compound & space group & case & functional & remark & result & expt. \\
\hline
α-quartz SiO2 & P3221 & neutral O interstitial, 27-atom cell, O-rich & r2SCAN meta-GGA & doubtful: it includes the strain energy of another functional's geometry & defect formation enthalpy ΔH_f 2.4 eV & - \\
cadmium mercury zinc sulfide CdHgZn2S4 & R3m & Se on the S site (next to 3 Hg and 1 Zn), 1 in 16 & DFT (PBEsol) & - & lattice parameter a 3.959 Å; length of lattice vector c 39.37 Å; ⟨d⟩ from the doped site to its 4 NNs 2.549 Å; ΔV_atom/V_atom 0.890 % & - \\
AlClO & Pmmn & 2D form, 1 layer & r2SCAN+D3(BJ) & - & calculated electronic band gap 7.0 eV & - \\
scandium indium aluminum nitride ScInAlN3 & Imm2 & (0 1 0) facet, 8.9 Å film & DFT (PBE) & - & EA 2.7 eV & - \\
zinc-blende SZn & - & N on the S site, 25% N & PBE+D3 & doubtful & net spin magnetization integrated over the cell 0.036 μB; largest on-site spin moment 0.007 μB & - \\
rock-salt ZrC & Fm-3m & (001) surface, 14.0 Å film & r2SCAN meta-GGA & - & E_vac − E_F 4.1 eV & ZrC (Fm-3m): work function = 3.8 eV \\
calcium copper phosphide CaCuP & P63/mmc & (11-20) facet, 8.1 Å film & DFT (PBE) & - & valence band maximum below the vacuum level 3.7 eV & - \\
6H-CGe & P63mc & neutral C-on-Ge antisite (site 1 of 3), 36-atom cell & HSE06@PBE & - & calculated maximum gap around the Fermi energy 2.678 eV; calculated electronic gap between occupied and empty levels 2.678 eV & - \\
BrCl2CsSr & P4mm & - & HSE06 hybrid DFT & doubtful: it includes the strain energy of another functional's geometry & alloy formation enthalpy from the Cm parent compounds CsSrCl3 and CsSrBr3 -2.880 meV/atom & - \\
monoclinic HfO2 & P21/c & (010) surface, 5.2 Å film & HSE06@PBE & - & EA 1.6 eV & HfO2 (phase not stated): electron affinity = 2.7 eV \\
CNb2O & P-62m & - & DFT-LDA & - & lattice parameter a 5.220 Å; length of lattice vector c 5.813 Å & - \\
GeO3Pb & Cm & - & r2SCAN meta-GGA & doubtful: it includes the strain energy of another functional's geometry & ΔE_f -1.4 eV per atom & - \\